First-principles data

According to r²SCAN+U, Rb$_{2}$Li$_{5}$TlCo$_{6}$W$_{4}$O$_{22}$ in P3 has a mass per unit volume of 5.06 g/cm³.
According to r²SCAN+rVV10, SnSb3Te in R-3m has a net spin moment of 0.0 Bohr magnetons per atom.
According to r²SCAN+rVV10, antimony monoiodide (SbI) in P2$_{1}$/m (treated as non-magnetic) has an atomic volume of 40 Å3/atom.
According to GGA-PBEsol, Mn$_{2}$FeAl$_{3}$ in P$\bar{3}$m1 has a net spin moment of 0.7 Bohr magnetons per atom.